compound & case & functional & remark & BE(Pt 4f7/2) relative to the Fermi edge with single-line experimental calibration [eV] & binding energy offset of the platinum 4f7/2 photoemission peak from the substrate's own peak [eV] \\
\hline
bare (111)-oriented platinum surface & surface Pt atom (bonded to 9 Pt, and to Al of the adsorbate; 0.1 Å above the adsorbate-free surface's top heavy atom; one of 3 alike) beside reacted AlMe3 (split into CH3Al (on Pt) and 2 × CH3 (on Pt)), coverage 0.94 per nm² & RPBE ΔSCF on r²SCAN+rVV10 geometries & its lab check passed, but had no case like this; other products may be lower & 71.06 & 0.00 \\